r2SCAN+D4 gives IrSbTe (P213, cubic) an atomic volume of 22.1 Å³/atom. r2SCAN+rVV10 predicts that CoCl2 (P-3m1, trigonal) has a ρ_calc of 3.52 g/cm3, a decomposition energy (negative if stable) of -230 meV atom⁻¹ and an atomisation energy per atom of 3.61 eV/atom. Experiment gives CoCl2 (R-3m) a density of 3.37 g/cm³ (298 K) and a cohesive energy of 3.47 eV per atom. r2SCAN+rVV10 predicts that Na2Sc3Au4 (I4/mmm, tetragonal) has an atomic volume of 21.3 Å³/atom. DFT (r2SCAN) gives Lu2Pt2Cu (P4/mbm, tetragonal) an E_f of -0.96 eV/atom. r2SCAN+rVV10 predicts that a (110)-oriented surface of CrGa4 (Im-3m, cubic) (nonmagnetic calculation) has a surface energy σ of 1.79 J/m^2. hybrid DFT (HSE06) gives K2CuP (Cmcm, orthorhombic) a calculated electronic band gap of 1.88 eV. DFT (r2SCAN) predicts that Ti5CuSb2 (I4/mcm, tetragonal) has an E_f of -0.44 eV/atom. HSE06+D3 gives CaLu2Se4 (R-3m, rhombohedral) a calculated Eg^dir of 3.12 eV, a ρ_calc of 6.60 g/cm3 and a decomposition energy (negative if stable) of 58 meV atom⁻¹. Experiment gives CaLu2Se4 (rhombohedral) a density of 6.1 g/cm³ (X-ray). r2SCAN+rVV10 gives Na2PbCl6 (P21/c, monoclinic) a calculated electronic band gap of 2.09 eV. DFT (r2SCAN) predicts that In4Si3O8 (C2, monoclinic) has a ρ_calc of 4.37 g/cm3, a decomposition energy (negative if stable) of 144 meV atom⁻¹ and an atomisation energy per atom of 5.18 eV/atom. DFT (r2SCAN) gives W2Si3 (I4/mmm, tetragonal) a ρ_calc of 11.00 g/cm3, an atomisation energy per atom of 6.05 eV/atom and a D(EF) of 0.571 per eV per atom. DFT (r2SCAN) gives IrGe (Pnma, orthorhombic) a net spin moment of 0.00 μB per atom. DFT (r2SCAN) predicts that HgBe15S16 (I-43m) has an E_f of -1.14 eV/atom. DFT (r2SCAN) predicts that BaPt2 (Fd-3m, cubic) has a ρ_calc of 13.74 g/cm3, an atomisation energy per atom of 5.33 eV/atom and a D(EF) of 0.46 per eV per atom. DFT (PBEsol) gives ⅔ H + ⅓ SiH3 on Si(111) (remark: counted from the hydrogen-terminated face) a surface stress increment of 0.0610 N/m. DFT (r2SCAN) predicts that ZrAl3-type Pd3Tl has a ρ_calc of 13.15 g/cm3, a decomposition energy (negative if stable) of -30 meV atom⁻¹, an atomisation energy per atom of 3.84 eV/atom and a D(EF) of 0.20 per eV per atom. DFT (PBE) gives a surface with HCC–Si(NH)–Si–H dimers under −1% strain a strain and crowding energy E_strain+crowding of 1.19 eV per dimer and an ionisation energy I of 3.67 eV. DFT (r2SCAN) gives Ru2VSb (Fm-3m, cubic) a net spin moment of 0.00 μB per atom. DFT (PBE) predicts that Sc2MgGa2 (P4/mbm, tetragonal) has a ρ_calc of 4.18 g/cm3, a decomposition energy (negative if stable) of -17 meV atom⁻¹, an atomisation energy per atom of 3.51 eV/atom and a D(EF) of 0.75 per eV per atom. DFT (r2SCAN) gives Ni2Ga3 (P-3m1, trigonal) a modulus of rigidity (G) of 77 GPa and a Young's modulus of elasticity of 196 GPa. r2SCAN solubilities by mass action, with pair-diffusion equations gives 30 nm Ge:Ga ([Ga] = 1×10²⁰ cm⁻³) on Ge:P ([P] = 1×10¹⁷ cm⁻³) after a 750 °C/0.3 s anneal a surface concentration of electrically active dopant of 10.0 10¹⁹ cm⁻³. r2SCAN+rVV10 predicts that GaTi4VO12 (P1, triclinic) has a decomposition energy (negative if stable) of 27 meV atom⁻¹. r2SCAN+rVV10 gives a (0001)-oriented surface of BiCuTeSe (P63mc, hexagonal) a surface energy σ of 0.26 J/m^2. r2SCAN+rVV10 gives Y2NiRhI (P-6m2, hexagonal) a ρ_calc of 6.51 g/cm3, a decomposition energy (negative if stable) of 75 meV atom⁻¹, an atomisation energy per atom of 5.02 eV/atom and a D(EF) of 0.67 per eV per atom.